According to GFN1-xTB (tight binding), trigonal GaInN2 (space group P3m1, trigonal) (-1% uniaxial strain along [11-20]) has a lowest Γ-point phonon frequency excluding acoustic modes (imaginary reported as negative) of 78.74 cm-1.
At the PBEsol level, monoclinic AuBi2NiSn6 (space group C2, monoclinic) (-0.75% biaxial strain in the (010) plane) (remark: doubtful) shows an energy difference ΔE with respect to the unstrained lattice of 1.092 meV/atom.
According to TPSS, orthorhombic IrO4Ti (space group Cmmm, orthorhombic) (+2% uniaxial strain along [001]) has a computed energy band gap of 0.0 eV.
According to HSE06, GaAl4P5 (space group R3m) has a computed direct gap E_g,dir of 3.082 eV.